Simulation summary

- parallel bilayer of GaS on H-MoTe2 in AbA CaaC stacking, site letters run upward, cations lowercase and anions uppercase, layers constrained to equal in-plane lattice constants: HSE06-D3(BJ) on r²SCAN+rVV10 geometries (remark: not checked against measurements; sensitive to the layer spacing, which this method didn't relax) energy relative to AbA BccB stacking 16.76 meV per unit cell
- bilayer of GaSe-type Ga2SSe (Se-Ga-Ga-S from the bottom) on H-MoTe2 in AbA AbbA stacking, site letters run upward, cations lowercase and anions uppercase, layers constrained to equal in-plane lattice constants: HSE06-D3(BJ) on r²SCAN+rVV10 geometries (remark: not checked against measurements; sensitive to the layer spacing, which this method didn't relax) energy relative to AbA BccB stacking 131.47 meV per unit cell